Simulation summary

Q: What does r2SCAN meta-GGA give for Cu2HgSiSeS2Te in Cm (+3% uniaxial strain along [001], other dimensions held) (remark: doubtful)?
A: The direction-averaged hole mass m_h (harmonic mean) is 0.784 m0.

Task: estimate the r2SCAN meta-GGA result for CdI2-type silicon disulfide.
Answer: direction-averaged hole mass m_h (harmonic mean) 0.477 m0

Task: estimate the DFT-LDA result for monoclinic ordered GeSe0.25Te0.75 in Pm, monoclinic (uniaxial strain ∥ [100]: +1.6%) (remark: doubtful: the gap is so narrow that the bands may be inverted).
Answer: direction-averaged hole mass m_h (harmonic mean) 0.148 m0

Task: estimate the BEEF-vdW result for tetragonal Rb2CaH4 in I4/mmm, tetragonal.
Answer: direction-averaged hole mass m_h (harmonic mean) 2.231 m0

Q: What does DFT-LDA give for orthorhombic AgGaSe2 (AGSe) in Ibam, orthorhombic?
A: The direction-averaged hole mass m_h (harmonic mean) is 0.710 m0.

Q: What does DFT (PBEsol) give for monoclinic Cu2CdSiS2Se2 in C2, monoclinic (+2.25% [100]/[010] shear strain)?
A: The direction-averaged hole mass m_h (harmonic mean) is 0.311 m0, the strain energy per atom is 1.263 meV per atom and the stress in shear is 0.890 GPa.

Task: estimate the N12 result for monoclinic C2H8ClN in C2/m, monoclinic.
Answer: direction-averaged hole mass m_h (harmonic mean) 2.389 m0

Task: estimate the r2SCAN meta-GGA result for cubic ordered PbHf0.5Zr0.5O3 in Fm-3m, cubic (constrained to the Pb2HfTiO6 lattice).
Answer: direction-averaged hole mass m_h (harmonic mean) 0.452 m0